Computed values

We ran GGA-PBEsol on ScNb31N32 (Pm-3m) and found that its ΔHf is -1.20 eV/atom.